DFT results

[r2SCAN+rVV10] freestanding anatase (I41/amd) TiO2 (101) slab with 6 cation layers, 2×1 cell with bare faces: 1 Ba substituted for Ti, 1 V_O, 39 Å² cell, dopant layer = 2nd cation layer from the surface (remark: not checked against measurements): mean effective coordination number of Ba = 8.1, mean bond length of Ba = 2.791 Å, mean Bader charge of Ba = 1.65 e, shortest distance from Ba to O vacancy = 0.61 Å, mean change in the bond vectors far from the dopants = 0.01 Å
[r2SCAN+rVV10//rev-vdW-DF2] Al(N(CH3)2)2* + ZrBr4* → Al(N(CH3)2)2Br* + ZrBr3* at the Al-terminated D0_23-type ZrAl3(110) surface (remark: this method puts whole depositions too far uphill): reaction energy (each species adsorbed separately) = 0.34 eV
[r2SCAN] zinc-blende Si0.5Ge0.5, Sn-F pair (Sn_Ge–F_i), an ordered alloy, charge +1, C1 but nearly Cs symmetry, local vibrational mode: the 2nd highest of 5 found about its light atoms, mostly of atoms other than the defect's F (remark: the defect has a further local mode, which wasn't calculated): isotope shift of the harmonic wavenumber (³⁰Si in place of ²⁸Si at a Si 1.68 Å from the defect's F) = -4.6 cm-1
[DD-RSH-CAM] normal spinel magnesium aluminum oxide, Au dopant on a Mg site: distance from the Au atom to its nearest neighbour, O (charge +3) = 1.90 Å, displacement of the Au atom from the lattice site (charge +3) = 0.63 Å, distance from the Au atom to its nearest neighbour, O (charge +2) = 1.89 Å, displacement of the Au atom from the lattice site (charge +2) = 0.61 Å, distance from the Au atom to its nearest neighbour, O (charge +1) = 2.01 Å, displacement of the Au atom from the lattice site (charge +1) = 0.16 Å
[HSE06-D3(BJ) on r2SCAN+rVV10 geometries] PtSSe (Se-Pt-S from the bottom) on PtSe2 bilayer with the top layer displaced halfway from the AbC AbC toward the AbC BcA stacking, atomic planes listed from the bottom, A/B/C for anions, layers strained to share one in-plane unit cell (remark: not checked against measurements): electrostatic potential step (vacuum above minus below) = -751.8 mV
[r2SCAN+rVV10] amorphous LaAlO3, one Ar atom (remark: not checked against measurements; a learned potential made the glass; in some cells one of the path's saddles is unconfirmed, so the barrier may be too low): barrier to permeation (highest point of the easiest path through the glass, relative to the free gas, median over 5 cells) = 3.28 eV, barrier to permeation with zero-point energy (highest point of the easiest path through the glass, relative to the free gas, median over 5 cells) = 3.32 eV
[transition-state theory on HSE06-D3(BJ)//r2SCAN+rVV10] Si(110) with all other surface sites terminated by H, reaction GeCl3* + H* → GeCl2* + HCl(g) (elimination from an adsorbed fragment; the group's Cl leaves with the other site's H) at two bonded surface atoms (Si-GeCl3 and Si-H), 1.25 nm² supercell (remark: not checked against measurements; the saddle may be that of another motion): log10 of the rate constant of crossing the barrier in s⁻¹ (400 °C) = -3.2, log10 of the rate constant of crossing the barrier in s⁻¹ (600 °C) = 0.9, log10 of the rate constant of crossing the barrier in s⁻¹ (800 °C) = 3.4, log10 of the rate constant of crossing the barrier in s⁻¹ (1000 °C) = 5.1
[LDA] HfO2 (polar orthorhombic, No. 29) doped with Ba and Mo on 6.25% and 6.25% of the cation sites respectively, σ = 0, Hf28Ba2Mo2O64 SQS (one configuration), lowest path found for P reversal of 32 f.u., no constraint on the path (remark: not checked against measurements; the saddle is unconfirmed): switching barrier = 12.0 meV per formula unit
[rev-vdW-DF2] Al(CH3CH(CH2)CH3)3 adsorbed on Al-terminated RuAl(100) precovered with 11.2 F per nm², surface cell area 1.61 nm² (remark: this method missed its lab check on clean surfaces; the surface itself rearranges; an adsorbed state may be short-lived; only a state on top of the layer, and a chemisorbed one may have been missed; the search may have missed a lower arrangement of the layer): adsorption energy (negative if bound) = -1.10 eV
[r2SCAN] a-In–Ga–Zn–O with cation ratio In:Ga:Zn = 3:1:2, Ga atom (bonded to 4 O; 3.42 Å from the defect) at interstitial H (charge -1; as H on metal; nearest metals Zn at 1.7 Å, In at 1.8 Å, In at 2.8 Å, In at 2.8 Å and Ga at 3.4 Å) (remark: not checked against measurements; a learned potential made the glass; usually not the lowest form at this charge; without the cell's charged background, about 0.2 eV higher per unit of positive charge; with the core hole its sign may differ): initial-state Ga 1s binding-energy shift (relative to its element's mean in the defect-free film) = 0.07 eV, initial-state Ga 1s binding-energy shift (relative to the same atom without the defect) = 0.09 eV
[r2SCAN] Ge-doped InN (P63mc, 1.39% of In sites substituted, 4.5×10²⁰ cm⁻³), neutral dopants in a periodic supercell, undoped r2SCAN lattice parameters, without SOC (remark: the same calculation in HSE06 missed its lab check): optical effective mass along c (undoped host with as many electrons in rigid bands) = 0.314 m_e, optical effective mass perpendicular to c (undoped host with as many electrons in rigid bands) = 0.344 m_e
[r2SCAN-D4/SMD//B3LYP-D4] the aqueous cleavage of the Si-Si bond of SiH(OH)-Si on an edge of a ten-atom cage cut from silicon and capped with H, as on a (100) face (a cluster model of silicon) by HF with H3O⁺, 3 further explicit waters, etchant at 1 mol/L, its parts already together, associative path (remark: this method missed its lab check; the change with temperature is unreliable): log10 of the Eyring rate per bond in s⁻¹ (80 °C, 1 mol/L of preassociated etchant) = -3.8
[r2SCAN+rVV10] alpha-molybdic oxide in No. 62, W interstitial (remark: the spin is unsure; a lower state may be missing; this charge state isn't settled): local moment on the W atom (charge +5, in its PAW sphere) = 0.00 μB, local moment on the W atom (charge +3, in its PAW sphere) = 0.00 μB
[r2SCAN] CdS in P63mc, wurtzite structure, in tension along [2-1-10], other stresses relaxed: transverse strain (perpendicular to the load and to [0001], at 1% tensile strain) = -0.5 %, transverse strain (perpendicular to the load and to [0001], at 2.5% tensile strain) = -1.2 %, transverse strain (perpendicular to the load and to [0001], at 5% tensile strain) = -2.5 %, transverse strain (perpendicular to the load and to [0001], at 7.5% tensile strain) = -4.0 %, transverse strain (perpendicular to the load and to [0001], at 10% tensile strain) = -5.5 %, transverse strain (perpendicular to the load and to [0001], at 12.5% tensile strain) = -7.1 %
[r2SCAN] tungsten monocarbide in No. 187, vacancy-mediated migration of In, C sublattice, paired with V_C, rich limits at the elemental references or the onset of spontaneous vacancy formation, other compounds not considered (remark: this method missed its lab check; an upper bound; diffusion in real samples may be far faster): activation energy of diffusion with equilibrium vacancies (W-rich) = 5.03 eV, activation energy of diffusion with equilibrium vacancies (C-rich) = 5.49 eV
[HSE06 on r2SCAN geometries] amorphous Ga-Zn oxide (Ga:Zn = 2:1), O atom (bonded to 1 Ga and 3 Zn; 3.67 Å from the defect) at interstitial H (charge -1; as a hydroxyl; nearest metals Ga at 2.5 Å, Zn at 2.5 Å, Ga at 2.5 Å, Ga at 2.7 Å and Ga at 2.8 Å) (remark: such values missed their lab check; a learned potential made the glass; metals trap two of the electrons): quadrupole coupling C_Q of ¹⁷O = 2.36 MHz
[optB86b-vdW on r2SCAN geometries] Ta5N6 in No. 193, Bi dopant on a Ta site, most favorable crystallographically distinct site (remark: not checked against measurements): solution energy (against bulk Bi and bulk Ta) = 6.58 eV
[rev-vdW-DF2] AlMe2(OiPr) adsorbed on W(110), with half a layer of O in threefold hollows (2×1), non-dissociative adsorption, θ = 0.88 nm⁻² (remark: at best metastable, as a reacted form is lower in r2SCAN+rVV10): shortest bond from adsorbate O to surface W = 2.12 Å
[LDA] zinc blende GaN with Be on 4.17% of the cation sites and Si on 4.17% of the cation sites, stress-free, one quasi-random Ga44Be2Si2N48 cell (remark: not checked against measurements): lattice constant a = 4.423 Å
[LC-ωPBE-D3(BJ)/SMD//B3LYP-D4] the aqueous cleavage of the Al-N bond of AlCl2(H2O)-NH2 (a cluster model of AlN) by HF, 3 further explicit waters, etchant at 1 mol/L, a path on which the metal first binds the new group (remark: this method missed its lab check; the change with temperature is unreliable; the metal has fewer neighbors than in many solids, so may react far more easily than its film; the metal may hold too few waters; ωB97M-V's barriers on metals are below measured ones): log10 of the Eyring rate per bond in s⁻¹ (80 °C, 1 mol/L of etchant) = 4.3
[HSE06] HfZrO4 in Pc, Y on Zr's site next to interstitial H, polar orthorhombic phase, Hf and Zr in alternate (001) planes, charge -1, spin 1/2, about C1 symmetry, nucleus: Zr with 7 O at 2.05 to 2.25 Å, 3.53 Å from the atom with the most spin (remark: hardly checked against measurements for such a metal; this charge is never the stable one; the orbital term is left out, and may be large; the isotropic part lacks core polarization): axial ⁹¹Zr hyperfine coupling b (A∥ = a + 2b) = 0.99 MHz
[TASK] As substituting for Ga near the interface of Al2O3 with the cation-terminated In0.5Ga0.5As(001) surface, d = 3.1 Å from interface 1 on the In0.5Ga0.5As side, upper In0.5Ga0.5As (001) face with cation termination contacting Al2O3, 4×As coordination (remark: one site in one model; shallow levels aren't counted; the defect moves or rebonds away from this site): stable charge with the Fermi level at the VBM of In0.5Ga0.5As = 2 e, stable charge with the Fermi level at the CBM of In0.5Ga0.5As = 0.00 e
[LAK ΔSCF on r2SCAN geometries] amorphous InGaZnO4, In atom (with a share of the trapped electrons; neighbours O at 2.15, 2.15, 2.22, 2.23 and 2.50 Å; nearest metal In at 2.98 Å; 2.0 Å from the defect) at an O vacancy with one H 4.1 Å away (charge -1; as H on metal; the missing O was bonded to 2 Ga and 1 Zn; the metals nearest to the vacant site are In at 2.0 Å, In at 2.1 Å, In at 2.4 Å, Ga at 2.8 Å and Ga at 3.5 Å) (remark: not checked against measurements; a learned potential made the glass; it may ionize in a larger cell; metals trap two of the electrons, and in HSE06 such forms are almost never as stable as charge +1; without the cell's charged background, about 0.2 eV higher per unit of positive charge): core-level In 3d binding-energy shift (relative to its element's mean in the defect-free film) = -0.48 eV
[HSE06] C interstitial near the amorphous HfO2/amorphous InGaZn4O7 interface, 4.3 Å into the amorphous HfO2 from interface 1, bonded to 3 O at charge +4, bonded to 1 Hf + 2 O at charge +2 (remark: one site in one model): net spin moment (charge state +4) = 0.00 μB, length of the C atom's shortest bond, to O (charge state +4) = 1.231 Å, intrinsic atomic orbital (IAO) charge of the C atom (charge state +4) = 0.73 e